Simulation summary

monoclinic NaCuNiF6 [Pc, no. 7] / r²SCAN+U / energy advantage of parallel spin alignment over the best alternative arrangement: -176 meV per magnetic atom
tetragonal KCrCl2 [I4/mcm, no. 140] / r²SCAN+U / energy advantage of parallel spin alignment over the best alternative arrangement: -65 meV per magnetic atom
SrCrHO2 [Ama2] / r²SCAN / energy advantage of parallel spin alignment over the best alternative arrangement: -231.9 meV per magnetic atom
monoclinic Ni(NH3)2I2 [C2, no. 5] / r²SCAN+rVV10 / energy advantage of parallel spin alignment over the best alternative arrangement: -1.8 meV per magnetic atom
trigonal Fe2SiO6 [P312, no. 149] / r²SCAN+U / energy advantage of parallel spin alignment over the best alternative arrangement: -33.3 meV per magnetic atom
tetragonal CeIr2GaSi [P4/nmm, no. 129] / GGA-PBE / energy advantage of parallel spin alignment over the best alternative arrangement: -1 meV per magnetic atom
CdNiF4 [P2/c] / r²SCAN+U / energy advantage of parallel spin alignment over the best alternative arrangement: -3.7 meV per magnetic atom
CrV4O6 [P1] / r²SCAN+U / energy advantage of parallel spin alignment over the best alternative arrangement: -205 meV per magnetic atom